{"compound": "rhombohedral RbSmSe2", "space_group": "No. 166", "method": "HSE06", "theoretical band gap [eV]": 0.0}
{"compound": "FeCoNi4", "space_group": "Pmm2", "method": "PBEsol", "isotropic aggregate VP [km s⁻¹]": 6.374, "polycrystalline transverse sound velocity [km s⁻¹]": 3.469, "Debye temperature derived from elastic moduli [K]": 525.4}
{"compound": "Cu2NiSiO5", "space_group": "C2/m", "system": "neutral O vacancy (site 1 of 4), 36-atom cell", "method": "HSEsol", "theoretical largest spacing between adjacent energy levels near the Fermi level [eV]": 1.904, "theoretical ε(lowest unoccupied) − ε(highest occupied) [eV]": 1.904, "total magnetic moment per cell [Bohr magnetons]": 14, "maximum site-projected spin moment [Bohr magnetons]": 1.742}
{"compound": "tetragonal Zr2Ti2CrN5", "space_group": "No. 139", "method": "MACE-MPA-0 (machine-learned potential)", "average volume per atom [Å^3/atom]": 11}
{"compound": "tetragonal W3Cr2", "space_group": "No. 123", "method": "HSE06", "theoretical band gap [eV]": 0.0}
{"compound": "cubic TiNbVSn", "space_group": "No. 216", "method": "SevenNet-l3i5 (machine-learned potential)", "bulk modulus B [GPa]": 139}
{"compound": "orthorhombic NbW", "space_group": "No. 38", "system": "(110) surface plane, 8.3 Å thin film", "method": "r2SCAN", "work function Φ [eV]": 3.9}
{"compound": "tetragonal SrPd2GaSi", "space_group": "No. 129", "system": "(100) surface plane, 8.6 Å thin film", "method": "LDA", "remark": "doubtful: it includes the strain energy of another functional's geometry", "specific surface energy [J/m2]": 1.2}
{"compound": "orthorhombic CuSbS", "space_group": "No. 62", "system": "(010) surface plane, 4.0 Å thin film", "method": "SevenNet-0 (machine-learned potential)", "specific surface energy [J/m2]": 0.2}
{"compound": "orthorhombic Y2Co2Zn", "space_group": "No. 71", "system": "Cu dopant on a Co site (CuCo), 1 in every 12 substituted", "method": "r2SCAN", "remark": "doubtful", "unit-cell parameter a [Å]": 4.162, "b-axis lattice constant [Å]": 5.379, "c [Å]": 8.216, "average distance from the dopant site to its nearest neighbor [Å]": 2.477, "volumetric strain based on volume per atom [%]": 1.818}
{"compound": "monoclinic CoCl3", "space_group": "No. 12", "system": "2D form, 3-layer-thick film", "method": "r2SCAN+rVV10", "remark": "doubtful", "harmonic average of the effective mass of holes over crystal directions [m₀]": 2.828}
{"compound": "tetragonal NbRhPtPd", "space_group": "No. 119", "system": "Ir dopant on a Rh site (IrRh), doped with 20% iridium", "method": "optB86b-vdW", "average DOS within approximately ±0.4 eV of the Fermi level [states/eV per atom]": 0.709}
{"compound": "rock-salt NpSe", "method": "PBEsol", "magnetization M [μB/atom]": 2.1}
{"compound": "Mg3RhAg", "space_group": "Cmcm", "system": "neutral C interstitial, 30-atom cell, from the pure elements", "method": "PBEsol", "ΔEf [eV]": 1.7}
{"compound": "Sc2PBi", "space_group": "R3m", "system": "(11-20) surface, 5.6 Å film", "method": "LDA", "remark": "doubtful: it includes the strain energy of another functional's geometry", "specific surface energy [J/m2]": 1.3}
{"compound": "orthorhombic TlSbO4", "space_group": "No. 65", "system": "(010) surface plane, 10.8 Å thin film", "method": "HSE06", "theoretical lowest direct bandgap [eV]": 1.702}